Relaxed structures from a DFT study of Rh on Au's site at the 1/2⟨110⟩ 60° dislocation in Au (Fm-3m)

They can include metastable forms and reference structures, such as a clean host or a free molecule. Learned potentials proposed many of the starting structures, and made any amorphous part.

The defect in the dipole's cell (Au629Rh), relaxed in PBEsol with the first 423 atoms held:
630
Lattice="43.9403 0 -0.7218 1.2405 28.2963 0.7132 0 0 8.6613" pbc="T T T"
Au 20.598 1.246 -0.286
Au 22.343 3.484 -0.265
Au 42.462 10.467 -0.264
Au 44.093 12.923 -0.321
Au 29.203 5.614 -0.243
Au 34.266 5.583 -0.192
Au 24.117 5.735 -0.234
Au 30.933 7.942 -0.177
Au 25.957 8.037 -0.189
Au 40.888 8.031 -0.162
Au 37.557 10.347 -0.157
Au 39.202 12.779 -0.186
Au 41.219 1.049 -0.068
Au 39.33 5.637 -0.109
Au 35.922 7.942 -0.146
Au 32.637 10.303 -0.128
Au 27.719 10.375 -0.126
Au 42.842 3.41 -0.025
Au 24.541 12.894 -0.036
Au 21.354 15.452 0.074
Au 19.93 20.302 0.224
Au 3.418 10.666 0.269
Au 1.867 8.208 0.388
Au 1.799 15.387 0.369
Au 20.11 27.293 0.397
Au 0.494 5.775 0.713
Au 44.384 24.811 0.692
Au 2.457 1.239 0.805
Au 4.097 3.591 0.917
Au 7.662 1.351 1.085
Au 18.012 1.334 1.193
Au 12.848 1.4 1.218
Au 19.751 3.582 1.217
Au 31.735 5.588 1.218
Au 26.666 5.664 1.198
Au 21.545 5.822 1.233
Au 5.761 5.899 1.224
Au 43.357 8.107 1.224
Au 40.011 10.398 1.245
Au 41.647 12.837 1.196
Au 43.294 15.285 1.17
Au 9.334 3.659 1.262
Au 14.542 3.7 1.284
Au 36.798 5.597 1.295
Au 16.305 5.97 1.303
Au 33.429 7.931 1.283
Au 28.44 7.978 1.257
Au 38.409 7.977 1.301
Au 23.492 8.119 1.263
Au 18.646 8.322 1.307
Au 30.175 10.324 1.317
Au 35.1 10.313 1.308
Au 25.274 10.454 1.323
Au 43.805 1.14 1.448
Au 40.27 3.332 1.357
Au 41.872 5.698 1.374
Au 11.007 5.981 1.366
Au 9.122 8.33 1.445
Au 13.89 8.419 1.369
Au 20.42 10.669 1.357
Au 15.572 10.831 1.417
Au 22.11 13.006 1.426
Au 10.721 10.801 1.496
Au 12.356 13.234 1.533
Au 17.24 13.196 1.471
Au 18.917 15.545 1.533
Au 4.005 22.616 1.545
Au 2.067 27.171 1.468
Au 5.866 10.718 1.619
Au 7.485 13.149 1.627
Au 9.132 15.587 1.625
Au 14.023 15.634 1.564
Au 20.619 17.889 1.6
Au 10.79 18.008 1.618
Au 15.715 18.008 1.606
Au 7.477 20.34 1.625
Au 12.456 20.394 1.639
Au 9.081 22.722 1.625
Au 5.604 24.982 1.56
Au 7.237 27.334 1.633
Au 4.296 8.295 1.67
Au 4.246 15.476 1.737
Au 5.88 17.917 1.686
Au 2.531 20.204 1.712
Au 17.445 20.357 1.665
Au 14.144 22.739 1.703
Au 19.211 22.674 1.725
Au 10.732 25.063 1.705
Au 0.971 10.565 1.813
Au 2.598 13.026 1.765
Au 0.98 17.745 1.847
Au 20.953 24.951 1.775
Au 15.841 25.058 1.786
Au 12.407 27.382 1.825
Au 17.54 27.356 1.858
Au 43.414 27.073 2.108
Au 1.488 3.501 2.22
Au 3.093 5.848 2.314
Au 5.052 1.319 2.366
Au 20.598 1.246 2.601
Au 10.262 1.38 2.627
Au 22.343 3.484 2.622
Au 6.723 3.623 2.591
Au 29.203 5.614 2.644
Au 42.462 10.467 2.623
Au 44.093 12.923 2.566
Au 44.024 20.101 2.555
Au 15.429 1.388 2.66
Au 11.938 3.695 2.737
Au 17.148 3.66 2.698
Au 34.266 5.583 2.695
Au 24.117 5.735 2.653
Au 18.942 5.908 2.709
Au 30.933 7.942 2.711
Au 35.922 7.942 2.741
Au 25.957 8.037 2.698
Au 40.888 8.031 2.725
Au 21.054 8.219 2.725
Au 37.557 10.347 2.73
Au 39.202 12.779 2.701
Au 41.219 1.049 2.819
Au 39.33 5.637 2.779
Au 8.383 5.939 2.796
Au 13.651 5.997 2.784
Au 11.514 8.386 2.846
Au 16.263 8.397 2.781
Au 32.637 10.303 2.759
Au 27.719 10.375 2.761
Au 22.843 10.556 2.78
Au 17.998 10.77 2.828
Au 42.842 3.41 2.863
Au 13.146 10.839 2.897
Au 24.541 12.894 2.851
Au 19.678 13.114 2.891
Au 14.798 13.238 2.943
Au 1.439 22.538 2.922
Au 3.031 24.902 2.941
Au 6.713 8.3 2.967
Au 8.297 10.752 2.992
Au 9.92 13.196 3.019
Au 21.354 15.452 2.961
Au 11.576 15.624 3.033
Au 16.472 15.608 2.99
Au 18.173 17.963 3.049
Au 6.548 22.679 3.028
Au 4.653 27.264 2.984
Au 5.044 13.1 3.134
Au 6.69 15.538 3.118
Au 8.333 17.971 3.086
Au 13.252 18.023 3.052
Au 4.998 20.283 3.091
Au 19.93 20.302 3.111
Au 9.963 20.378 3.069
Au 14.952 20.387 3.098
Au 11.613 22.74 3.112
Au 8.168 25.039 3.072
Au 3.418 10.666 3.156
Au 3.428 17.845 3.199
Au 16.676 22.719 3.165
Au 18.393 25.019 3.232
Au 13.289 25.069 3.204
Au 9.827 27.364 3.191
Au 1.867 8.208 3.275
Au 1.799 15.387 3.256
Au 20.11 27.293 3.284
Au 14.975 27.384 3.3
Au 0.494 5.775 3.6
Au 44.384 24.811 3.579
Au 2.457 1.239 3.692
Au 4.097 3.591 3.804
Au 7.662 1.351 3.972
Au 18.012 1.334 4.08
Au 12.848 1.4 4.105
Au 19.751 3.582 4.104
Au 9.334 3.659 4.149
Au 31.735 5.588 4.105
Au 26.666 5.664 4.085
Au 21.545 5.822 4.12
Au 5.761 5.899 4.111
Au 28.44 7.978 4.144
Au 43.357 8.107 4.111
Au 40.011 10.398 4.132
Au 41.647 12.837 4.083
Au 43.294 15.285 4.057
Au 40.27 3.332 4.244
Au 14.542 3.7 4.171
Au 36.798 5.597 4.182
Au 16.305 5.97 4.191
Au 33.429 7.931 4.17
Au 38.409 7.977 4.188
Au 23.492 8.119 4.15
Au 18.646 8.322 4.194
Au 30.175 10.324 4.204
Au 35.1 10.313 4.195
Au 25.274 10.454 4.21
Au 20.42 10.669 4.245
Au 43.805 1.14 4.335
Au 41.872 5.698 4.261
Au 11.007 5.981 4.253
Au 9.122 8.33 4.332
Au 13.89 8.419 4.257
Au 15.572 10.831 4.304
Au 22.11 13.006 4.313
Au 10.721 10.801 4.383
Au 12.356 13.234 4.42
Au 17.24 13.196 4.358
Au 18.917 15.545 4.42
Au 4.005 22.616 4.433
Au 5.604 24.982 4.447
Au 2.067 27.171 4.355
Au 5.866 10.718 4.506
Au 7.485 13.149 4.514
Au 9.132 15.587 4.512
Au 14.023 15.634 4.451
Au 20.619 17.889 4.487
Au 10.79 18.008 4.505
Au 15.715 18.008 4.493
Au 7.477 20.34 4.512
Au 12.456 20.394 4.526
Au 9.081 22.722 4.512
Au 7.237 27.334 4.52
Au 4.296 8.295 4.557
Au 4.246 15.476 4.624
Au 5.88 17.917 4.573
Au 2.531 20.204 4.599
Au 17.445 20.357 4.552
Au 14.144 22.739 4.59
Au 19.211 22.674 4.612
Au 10.732 25.063 4.592
Au 0.971 10.565 4.7
Au 2.598 13.026 4.652
Au 0.98 17.745 4.734
Au 20.953 24.951 4.662
Au 15.841 25.058 4.673
Au 12.407 27.382 4.712
Au 17.54 27.356 4.746
Au 43.414 27.073 4.996
Au 1.488 3.501 5.107
Au 3.093 5.848 5.201
Au 5.052 1.319 5.253
Au 44.024 20.101 5.442
Au 20.598 1.246 5.488
Au 10.262 1.38 5.514
Au 15.429 1.388 5.547
Au 22.343 3.484 5.51
Au 6.723 3.623 5.478
Au 29.203 5.614 5.531
Au 24.117 5.735 5.54
Au 42.462 10.467 5.51
Au 44.093 12.923 5.453
Au 11.938 3.695 5.624
Au 17.148 3.66 5.586
Au 34.266 5.583 5.582
Au 18.942 5.908 5.596
Au 30.933 7.942 5.598
Au 35.922 7.942 5.628
Au 25.957 8.037 5.586
Au 40.888 8.031 5.612
Au 21.054 8.219 5.612
Au 32.637 10.303 5.647
Au 37.557 10.347 5.617
Au 27.719 10.375 5.648
Au 39.202 12.779 5.588
Au 41.219 1.049 5.706
Au 39.33 5.637 5.666
Au 8.383 5.94 5.683
Au 13.651 5.997 5.671
Au 11.514 8.386 5.733
Au 16.263 8.397 5.668
Au 22.843 10.556 5.667
Au 17.998 10.77 5.715
Au 24.541 12.894 5.738
Au 42.842 3.41 5.75
Au 13.145 10.839 5.784
Au 19.678 13.114 5.778
Au 14.798 13.238 5.83
Au 21.354 15.452 5.848
Au 1.439 22.538 5.809
Au 3.031 24.902 5.828
Au 6.713 8.3 5.855
Au 8.297 10.752 5.879
Au 9.92 13.196 5.906
Au 11.576 15.624 5.92
Au 16.472 15.608 5.877
Au 13.252 18.023 5.939
Au 18.173 17.963 5.936
Au 6.548 22.679 5.916
Au 4.653 27.264 5.871
Au 3.418 10.666 6.043
Au 5.044 13.1 6.021
Au 6.69 15.538 6.005
Au 8.333 17.971 5.973
Au 4.998 20.283 5.978
Au 19.93 20.302 5.998
Au 9.963 20.378 5.956
Au 14.952 20.387 5.985
Au 11.613 22.74 5.999
Au 8.168 25.039 5.959
Au 1.799 15.387 6.143
Au 3.428 17.845 6.086
Au 16.676 22.719 6.052
Au 18.393 25.019 6.119
Au 13.289 25.069 6.091
Au 9.827 27.364 6.078
Au 1.867 8.208 6.162
Au 20.11 27.293 6.171
Au 14.975 27.384 6.187
Au 0.494 5.775 6.487
Au 44.384 24.811 6.466
Au 2.457 1.239 6.579
Au 4.097 3.591 6.692
Au 7.662 1.351 6.859
Au 43.294 15.285 6.944
Au 18.012 1.334 6.968
Au 12.848 1.4 6.992
Au 19.751 3.582 6.991
Au 9.334 3.659 7.037
Au 31.735 5.588 6.992
Au 26.666 5.664 6.973
Au 21.545 5.822 7.007
Au 5.761 5.899 6.998
Au 28.44 7.978 7.031
Au 23.492 8.119 7.038
Au 43.357 8.107 6.999
Au 40.011 10.398 7.019
Au 41.647 12.837 6.971
Au 40.27 3.332 7.131
Au 14.542 3.7 7.058
Au 36.798 5.597 7.069
Au 41.872 5.698 7.149
Au 11.007 5.981 7.14
Au 16.305 5.97 7.078
Au 33.429 7.931 7.057
Au 38.409 7.977 7.075
Au 18.646 8.322 7.081
Au 13.89 8.419 7.144
Au 30.175 10.324 7.091
Au 35.1 10.313 7.083
Au 25.274 10.454 7.098
Au 20.42 10.669 7.131
Au 43.805 1.14 7.223
Au 9.122 8.33 7.219
Au 15.572 10.831 7.191
Au 22.11 13.006 7.2
Au 17.24 13.196 7.245
Au 2.067 27.171 7.242
Au 10.721 10.801 7.27
Au 12.356 13.234 7.307
Au 18.917 15.545 7.307
Au 14.023 15.634 7.338
Au 4.005 22.616 7.32
Au 5.604 24.982 7.334
Au 4.296 8.295 7.444
Au 5.866 10.718 7.393
Au 7.485 13.149 7.402
Au 9.132 15.587 7.399
Au 20.619 17.889 7.374
Au 10.79 18.008 7.392
Au 15.715 18.008 7.38
Au 7.477 20.34 7.399
Au 12.456 20.394 7.413
Au 17.445 20.357 7.439
Au 9.081 22.722 7.399
Au 7.237 27.334 7.407
Au 2.598 13.026 7.539
Au 4.246 15.476 7.511
Au 5.88 17.917 7.461
Au 2.531 20.204 7.486
Au 14.144 22.739 7.477
Au 19.211 22.674 7.499
Au 20.953 24.951 7.549
Au 10.732 25.063 7.479
Au 0.971 10.565 7.586
Au 0.98 17.745 7.621
Au 15.841 25.058 7.56
Au 12.407 27.382 7.599
Au 17.54 27.356 7.633
Au 43.414 27.073 7.883
Au 1.488 3.502 7.994
Au 5.052 1.319 8.14
Au 3.093 5.848 8.088
Au 44.024 20.101 8.33
Au 10.262 1.38 8.401
Au 15.429 1.388 8.434
Au 6.723 3.623 8.365
Au 11.938 3.695 8.511
Au 17.148 3.66 8.472
Au 18.942 5.908 8.483
Au 21.054 8.219 8.499
Au 8.383 5.939 8.569
Au 13.651 5.997 8.558
Au 11.514 8.386 8.62
Au 16.263 8.397 8.555
Au 22.843 10.556 8.554
Au 17.998 10.77 8.602
Au 6.713 8.3 8.741
Au 13.146 10.839 8.671
Au 19.678 13.114 8.665
Au 14.798 13.238 8.717
Au 1.439 22.538 8.695
Au 3.031 24.902 8.715
Au 8.297 10.752 8.766
Au 9.92 13.196 8.793
Au 11.576 15.624 8.807
Au 16.472 15.608 8.764
Au 13.252 18.023 8.826
Au 18.173 17.963 8.823
Au 9.963 20.378 8.843
Au 6.548 22.679 8.802
Au 8.168 25.039 8.846
Au 4.653 27.264 8.757
Au 5.044 13.1 8.908
Au 6.69 15.538 8.892
Au 8.333 17.971 8.86
Au 4.998 20.283 8.865
Au 14.952 20.387 8.872
Au 11.613 22.74 8.886
Au 16.676 22.719 8.939
Au 3.428 17.845 8.973
Au 18.393 25.019 9.006
Au 13.289 25.069 8.977
Au 9.827 27.364 8.965
Au 14.975 27.384 9.074
Au 30.898 0.944 -0.382
Au 25.764 1.043 -0.362
Au 36.043 0.951 -0.28
Au 27.482 3.315 -0.309
Au 32.586 3.256 -0.284
Au 37.707 3.277 -0.156
Au 40.848 15.216 -0.199
Au 42.471 17.648 -0.216
Au 29.422 12.729 -0.066
Au 34.315 12.701 -0.105
Au 35.971 15.123 -0.088
Au 37.596 17.568 -0.056
Au 31.096 15.1 -0.015
Au 26.219 15.233 0.034
Au 32.744 17.506 0.033
Au 39.175 20.027 -0.023
Au 27.903 17.577 0.096
Au 23.053 17.792 0.144
Au 29.642 19.946 0.143
Au 34.372 19.945 0.088
Rh 32.22 22.333 0.144
Au 37.455 22.377 0.123
Au 24.844 20.128 0.198
Au 26.956 22.43 0.213
Au 33.898 24.614 0.189
Au 28.724 24.674 0.224
Au 21.761 22.607 0.271
Au 39.133 24.69 0.312
Au 23.532 24.857 0.301
Au 30.443 26.94 0.26
Au 35.597 26.928 0.287
Au 25.275 27.093 0.323
Au 40.815 26.993 0.542
Au 42.773 22.469 0.582
Au 33.467 0.941 1.09
Au 28.334 0.975 1.063
Au 23.184 1.14 1.117
Au 30.034 3.273 1.135
Au 24.921 3.388 1.15
Au 35.144 3.258 1.212
Au 38.635 0.98 1.279
Au 36.76 12.732 1.305
Au 38.407 15.17 1.306
Au 40.024 17.603 1.319
Au 41.593 20.026 1.279
Au 31.869 12.698 1.363
Au 26.977 12.797 1.391
Au 33.535 15.098 1.396
Au 35.17 17.522 1.435
Au 28.654 15.144 1.454
Au 23.785 15.341 1.499
Au 30.325 17.511 1.511
Au 36.766 19.988 1.489
Au 25.477 17.677 1.566
Au 32.016 19.947 1.553
Au 27.255 20.019 1.615
Au 34.788 22.338 1.556
Au 29.636 22.363 1.6
Au 31.348 24.618 1.62
Au 36.518 24.651 1.649
Au 22.401 20.227 1.66
Au 40.099 22.419 1.676
Au 24.337 22.52 1.692
Au 26.127 24.755 1.707
Au 33.024 26.928 1.702
Au 27.863 27 1.73
Au 38.203 26.963 1.821
Au 22.689 27.199 1.807
Au 41.768 24.724 1.986
Au 30.898 0.945 2.504
Au 25.765 1.042 2.526
Au 36.047 0.955 2.607
Au 27.482 3.316 2.577
Au 32.586 3.256 2.603
Au 37.707 3.278 2.731
Au 40.847 15.216 2.688
Au 42.471 17.649 2.671
Au 29.421 12.729 2.822
Au 34.315 12.702 2.782
Au 35.971 15.124 2.799
Au 37.593 17.568 2.831
Au 31.095 15.097 2.872
Au 26.218 15.231 2.921
Au 32.742 17.501 2.919
Au 39.175 20.027 2.863
Au 27.899 17.573 2.983
Au 23.053 17.792 3.03
Au 29.64 19.939 3.029
Au 34.386 19.928 2.98
Au 32.218 22.34 3.012
Au 37.453 22.378 3.003
Au 24.845 20.127 3.086
Au 26.957 22.432 3.094
Au 33.937 24.639 3.08
Au 28.737 24.67 3.105
Au 30.45 26.936 3.143
Au 21.762 22.607 3.16
Au 39.138 24.691 3.199
Au 23.533 24.857 3.188
Au 35.612 26.943 3.174
Au 25.276 27.092 3.21
Au 40.818 26.995 3.429
Au 42.77 22.468 3.469
Au 28.335 0.973 3.949
Au 33.469 0.944 3.978
Au 23.185 1.14 4.003
Au 30.035 3.272 4.022
Au 24.921 3.387 4.036
Au 35.145 3.26 4.098
Au 38.637 0.982 4.166
Au 31.869 12.695 4.249
Au 36.759 12.733 4.192
Au 38.407 15.169 4.193
Au 40.023 17.604 4.206
Au 41.593 20.026 4.166
Au 26.978 12.797 4.279
Au 28.655 15.144 4.341
Au 33.533 15.095 4.284
Au 35.168 17.517 4.324
Au 23.786 15.342 4.386
Au 30.323 17.507 4.398
Au 32.009 19.924 4.448
Au 36.773 19.988 4.38
Au 25.477 17.679 4.453
Au 27.257 20.024 4.502
Au 22.4 20.226 4.548
Au 34.842 22.341 4.454
Au 29.571 22.362 4.503
Au 31.335 24.628 4.523
Au 36.533 24.66 4.539
Au 40.089 22.418 4.562
Au 24.344 22.522 4.577
Au 26.13 24.755 4.594
Au 33.025 26.932 4.588
Au 27.867 26.998 4.616
Au 38.209 26.966 4.709
Au 22.69 27.199 4.694
Au 41.768 24.722 4.874
Au 30.898 0.944 5.393
Au 25.764 1.044 5.413
Au 36.048 0.956 5.495
Au 27.482 3.315 5.464
Au 32.587 3.256 5.49
Au 37.708 3.279 5.618
Au 40.847 15.216 5.575
Au 42.471 17.649 5.557
Au 29.422 12.728 5.709
Au 34.316 12.7 5.67
Au 35.972 15.125 5.687
Au 37.594 17.567 5.718
Au 31.095 15.097 5.759
Au 26.218 15.231 5.808
Au 32.743 17.502 5.811
Au 39.176 20.026 5.752
Au 27.899 17.573 5.871
Au 23.053 17.792 5.918
Au 29.639 19.941 5.919
Au 34.385 19.931 5.858
Au 32.207 22.344 5.936
Au 37.451 22.377 5.906
Au 24.846 20.128 5.971
Au 26.957 22.433 5.994
Au 21.763 22.607 6.045
Au 33.935 24.639 5.953
Au 28.739 24.67 6.002
Au 30.45 26.935 6.038
Au 39.134 24.691 6.087
Au 23.533 24.858 6.076
Au 35.612 26.943 6.063
Au 25.277 27.093 6.097
Au 40.815 26.994 6.317
Au 42.771 22.467 6.355
Au 28.334 0.975 6.836
Au 33.468 0.94 6.866
Au 23.185 1.14 6.891
Au 30.035 3.273 6.909
Au 24.921 3.388 6.924
Au 35.144 3.258 6.987
Au 38.634 0.98 7.054
Au 31.869 12.697 7.137
Au 36.76 12.732 7.079
Au 38.407 15.169 7.08
Au 40.024 17.603 7.093
Au 41.592 20.025 7.054
Au 26.978 12.796 7.166
Au 28.655 15.144 7.228
Au 33.534 15.097 7.17
Au 35.171 17.522 7.214
Au 23.785 15.341 7.273
Au 30.325 17.512 7.284
Au 25.476 17.677 7.341
Au 32.013 19.949 7.345
Au 36.767 19.988 7.269
Au 27.254 20.02 7.39
Au 22.401 20.226 7.434
Au 34.782 22.342 7.352
Au 29.63 22.366 7.403
Au 40.097 22.419 7.449
Au 31.35 24.618 7.431
Au 36.515 24.651 7.428
Au 24.338 22.521 7.465
Au 26.128 24.755 7.48
Au 33.024 26.926 7.476
Au 27.864 27.001 7.501
Au 38.201 26.962 7.597
Au 22.689 27.199 7.581
Au 41.766 24.723 7.76
